DFT results

[optPBE-vdW] YPdGa6 [P4/mmm]: mean atomic volume = 19.2 Å^3/atom
[PBEsol] ordered Co2Si0.5Ge0.5 [P4/mmm]: density of states within about 0.4 eV of the Fermi energy = 1.524 states/eV per atom, Γ-point frequency of the computational cell's topmost phonon branch = 430.1 cm^-1, formation energy referenced to the Fm-3m phases of Co2Si and Co2Ge = 0.069 meV/atom